First-principles data

the GaP1−xSbx (x = 0.8125)/InAs heterojunction, strained to InAs (001) was studied in HSE06 + spin-orbit coupling, where its conduction-band edge of InAs above that of GaP0.1875Sb0.8125 equals -0.728 eV, its valence-band edge of GaP0.1875Sb0.8125 above that of InAs equals 0.514 eV, its calculated energy gap of GaP0.1875Sb0.8125 equals 0.515 eV and its calculated energy gap of InAs equals 0.300 eV.
tetragonal VNi3(001) on an orthorhombic SiS2(010) substrate was studied in r2SCAN+rVV10, where its shortest nearest-neighbor distance across the interface equals 2.12 Å and its interface dipole Δ equals -0.34 eV.
Within r2SCAN with HSE06 band edges, the interface between crystalline Mo3Ta and Al2O3 (remark: a learned potential made the glass; doubtful) is found to have a p-SBH of 4.093 eV.
tetragonal Nb4O5(201) on a hexagonal Al5C3N(0001) substrate was studied in r2SCAN+rVV10 (remark: this method failed a lab check: work of separation), where its separation work equals 2.45 J m⁻².
trigonal Ca(OH)2(0001) on a bcc Mo(110) substrate was studied in r2SCAN+rVV10 (remark: this method missed its lab check), where its zero-frequency relative permittivity of the film in the normal direction equals 4.32.
the SnSe(010) (Cmcm)/rhombohedral LiRhO2(10-14) interface was studied in r2SCAN+rVV10 with HSE06 band edges, where its valence-band edge of SnSe above that of LiRhO2 equals 0.98 eV and its conduction-band edge of SnSe above that of LiRhO2 equals -1.91 eV.
B-ended ScB2(11−21) covered by Al3Sc(111) was studied in r2SCAN+rVV10, where its ideal work of separation (W_sep) equals 3.35 J m⁻², its work of adhesion (limited to the metal's work of cohesion) equals 3.00 J m⁻², its contact angle equals 0 deg and its interfacial separation equals 1.48 Å.
Within r2SCAN+rVV10, rhombohedral Pt3Te4(0001) on a monoclinic MnPS3(001) substrate is found to have a shortest nearest-neighbor distance across the interface of 3.51 Å and an interface dipole Δ of 0.10 eV.